Calculated properties

Task: estimate the HSE06 on r2SCAN geometries result for an In atom (neighbours O at 2.09, 2.15, 2.18, 2.20, 2.25 and 2.26 Å; nearest metal Ga at 2.79 Å; 4.91 Å from the defect) at an O vacancy holding one H (charge 0; as H on metal; the missing O was bonded to 2 In and 1 Zn; nearest metals In at 1.9 Å, In at 2.3 Å, Zn at 2.4 Å, In at 3.2 Å and Zn at 3.3 Å) in reduced-density amorphous InGaZnO₄ (ρ = 5.53 g cm⁻³) (remark: a learned potential made the glass; this form is never the stable one in HSE06).
Answer: site-projected s spin magnetisation (PAW sphere) 0.003 electrons, p-orbital spin population in the atom's PAW sphere 0.000 electrons and d component of the site-projected spin magnetisation (PAW sphere) 0.001 electrons